DFT results

1. tetragonal indium sulphide, at 300 K: r²SCAN wavenumber below which vibrational modes carry 50% of the heat current 27 cm-1, wavenumber below which vibrational modes carry 90% of the heat current 77 cm-1